Computed values

Compound	Space group	System	Method	Result
ordered Hf₀.₅Zr₀.₅O₂	P1̄	Cᵢ defect, ordered alloy	HSE06	nearest-neighbor C-O distance (charge state +4) 1.28 Å; nearest-neighbor C-O distance (charge state +2) 1.31 Å; nearest-neighbor C-O distance (charge state +1) 1.40 Å; nearest-neighbor C-O distance (charge state 0) 1.45 Å
monoclinic Ga₂O₃	-	C_Ga defect, at the 4i position with 4 O nearest neighbours at 1.85 Å on average	r2SCAN	nearest-neighbor C-O distance (charge state +1) 1.27 Å; C displacement from the ideal lattice site, charge state +1 0.54 Å